Calculated properties

Crystal & Space group & Case & Method & Remark & Result \\
\hline
PbTiCl$_{6}$ & Pmma & - & rVV10 & - & calculated band gap 0.00 eV \\
Ta$_{10}$Ge$_{3}$Si$_{3}$ & Fmm2 & +3% uniaxial strain along [001], other dimensions held & PBE & - & density of states within about 0.4 eV of the Fermi level 0.515 states/eV per atom; energy relative to the unstrained cell 16.01 meV/atom; uniaxial stress, positive in tension 10.14 GPa \\
GaSbSeTe2 & - & sheet & rSCAN & doubtful & work function 4.66 eV \\
CsRbF$_{2}$ & P4/mmm & - & PBEsol & - & lowest optical phonon at the zone centre (negative if imaginary) 43.25 cm⁻¹ \\
GeSi$_{7}$C$_{8}$ & Pm & - & PET-OMAD-S (machine-learned potential) & - & formation energy -0.18 eV/atom \\
LaYB$_{4}$C$_{4}$ & P4/m & - & PBEsol & - & volume 10.7 Å³/atom \\
Ru$_{2}$N & R$\bar{3}$m & +5.4% shear strain between [0001] and [1-100] & PBEsol & - & density of states within about 0.2 eV of the Fermi level 1.055 states/eV per atom; mean Fermi velocity 4.287 10⁵ m/s \\
ZnSnN$_{2}$ & R3m & - & RPBE & - & volume 14.5 Å³/atom \\
VH$_{2}$ & Fm$\bar{3}$m & on the lattice of TiH2 & PBEsol & - & lowest optical phonon at the zone centre (negative if imaginary) 969.9 cm⁻¹ \\
ZrTiCu2 & Amm2 & +0.8% biaxial strain in the (100) plane & PBEsol & - & lattice constant a 4.002 Å; lattice constant b 3.047 Å; lattice constant c 10.29 Å; density 7.046 g/cm³; mean distance to the nearest neighbour 2.565 Å; shortest distance from Zr to its first shell of neighbours 2.697 Å \\
AgAuPdSn & Pm & - & r2SCAN+rVV10 & doubtful: it includes the strain energy of another functional's geometry & formation energy -0.22 eV/atom \\
TiMo$_{2}$PtS$_{8}$ & P3m1 & - & GFN1-xTB (tight binding) & doubtful: it relaxed to a cell whose proportions differ from the given one's by over 8% & density of states within about 0.4 eV of the Fermi level 0.510 states/eV per atom \\
Hf$_{2}$ZrNbN$_{4}$ & P2/m & +2.4% biaxial strain in the (001) plane, other dimensions held & PBE & - & density of states within about 0.2 eV of the Fermi level 0.390 states/eV per atom; energy relative to the unstrained cell 24.08 meV/atom; mean in-plane stress, positive in tension 13.32 GPa \\
TiGeSiO$_{6}$ & P2 & -1% uniaxial strain along [010] & PBEsol & doubtful & hole mass (harmonic mean over directions) 2.669 m_e \\
La$_{2}$NiTiO$_{6}$ & P4/mmm & - & PBEsol & - & lattice constant a 3.873 Å; lattice constant c 7.670 Å; density 6.933 g/cm³; mean distance to the nearest neighbour 2.062 Å \\
CsRb3Au4 & Im-3m & - & PET-OMAD-S (machine-learned potential) & - & volume 33.6 Å³/atom \\
PtPdNi$_{2}$Ge$_{4}$ & Pm & +4.5% shear strain between [100] and [010] & vdW-DF-cx & - & density of states within about 0.2 eV of the Fermi level 0.349 states/eV per atom \\
TaS$_{2}$ & - & nanosheet & r²SCAN & - & density of states within about 0.2 eV of the Fermi level 0.731 states/eV per atom; mean in-plane Young's modulus of the sheet 112.8 N/m \\
Ga$_{3}$Al$_{2}$InSb$_{6}$ & Cm & +1.6% uniaxial strain along [100] & PBEsol & - & volume 23.6 Å³/atom \\
MnFePtCo$_{9}$ & P3m1 & +1% biaxial strain in the (0001) plane & PBE & - & net magnetic moment 1.75 μB/atom \\
Pb$_{4}$S$_{3}$Te & Cm & - & revPBE & - & calculated smallest direct gap 1.389 eV \\
RuCoNi$_{2}$Si$_{8}$ & P2/m & at 5 GPa & PET-OMat-S (machine-learned potential) & - & volume 13.3 Å³/atom \\
Ta2Nb3N5 & P-6m2 & +2.4% biaxial strain in the (0001) plane & PBE & doubtful & density of states within about 0.2 eV of the Fermi level 0.096 states/eV per atom \\
As$_{4}$Se$_{4}$BrClI$_{2}$ & - & nanosheet, +0.75% uniaxial strain along a shortest lattice vector & PET-OMAD-S+D3(BJ) (machine-learned potential) & - & energy relative to the unstrained cell 0.257 meV/atom; uniaxial stress, positive in tension 0.367 N/m \\
Hf$_{4}$S$_{7}$Se & P3m1 & -0.75% biaxial strain in the (0001) plane & MACE-MPA-0+D3(BJ) (machine-learned potential) & - & energy relative to the unstrained cell 1.367 meV/atom; mean in-plane stress, positive in tension -1.358 GPa \\
scheelite ThGeO$_{4}$ & - & -1.5% biaxial strain in the (001) plane & r²SCAN & without LO-TO splitting & highest zone-center phonon frequency 789 cm-1 \\
Mg$_{2}$AsI & P3m1 & - & PBEsol & - & formation energy -0.82 eV/atom \\
hexagonal Ge$_{2}$Sb$_{2}$Te$_{5}$ & P$\bar{3}$m1 & +1.8% shear strain between [11-20] and [0001] & rev-vdW-DF2 & - & energy relative to the unstrained cell 0.971 meV/atom; shear stress 0.570 GPa \\
SnFe2F6 & P42/mnm & - & r²SCAN & - & largest spin moment on one atom 3.690 μB \\
Mn$_{3}$O$_{4}$ & Fdd2 & - & PBEsol & - & longest distance from Mn to its first shell of neighbours 1.991 Å \\
Fe$_{4}$AsP & P4mm & +1.2% biaxial strain in the (001) plane & revPBE & - & density of states within about 0.4 eV of the Fermi level 0.962 states/eV per atom; largest spin moment on one atom 2.085 μB \\
Y$_{6}$SiC$_{2}$Pb & P4/mmm & - & PET-OMAD-S (machine-learned potential) & without LO-TO splitting & highest zone-center phonon frequency 509 cm-1 \\